pristine Pt(111), surface Pt atom (bonded to H and 9 Pt; level with the adsorbate-free surface's top heavy atom; one of 3 alike) beside the adsorbed product of the step RuCp2 → C10H9Ru* + H* (RuCp2 dissociates at a C-H bond of a ring), coverage 0.94 × 10¹⁴ cm⁻²
functional: r2SCAN ΔSCF on r2SCAN+rVV10 geometries
remark: its lab check passed, but had no case like this; the program warned about the relaxation's electronic state; the product may have lower forms
core-level Pt 4f7/2 binding energy (from the Fermi level, calibrated to one measured line): 70.89 eV
core-level Pt 4f7/2 binding-energy shift (relative to the substrate's own line): -0.18 eV
initial-state part of the Pt 4f7/2 shift (relative to the substrate's own line): -0.40 eV
final-state (screening) part of the Pt 4f7/2 shift (relative to the substrate's own line): 0.22 eV

pristine Ru(0001), Pt atom (in C9H15Pt; bonded to 8 C) of the adsorbed product of the step Pt(MeCp)Me3 → C9H15Pt* + H* (Pt(MeCp)Me3 dissociates at a C-H bond of the ring's methyl), coverage 0.99 × 10¹⁴ cm⁻²
functional: r2SCAN ΔSCF on r2SCAN+rVV10 geometries
remark: its lab check passed, but had no case like this; its calibration, in a metal, may not carry over; the product may have lower forms; a charge-transfer final state, so the main line may lie higher; less sure for a transition metal in a compound
core-level Pt 4f7/2 binding energy (from the Fermi level, calibrated to one measured line): 73.61 eV